DFT results

[DFT-PBEsol] IrLa2Ca, (11-20)-oriented slab, ~8 Å thick, indexed on the ordered crystal's axes, outermost Ca replaced by Ba: vacuum work function = 2.7 eV
[DFT (LDA)] ThNiSi (I41md), (110) surface, 4.3 Å film: vacuum work function = 3.5 eV
[DFT-HSE06] PtPd3Sb (C2/m), In substituting for Pd (next to 6 Pd, 1 Pt and 5 Sb), 1 in 18: D(E) averaged from about 0.4 eV below to about 0.4 eV above E_F = 0.405 states/eV per atom
[DFT-r2SCAN] 2H-BaNiO3 (P63/mmc), Mo substituting for Ni, 1 in 6: substitution energy = -3.9 eV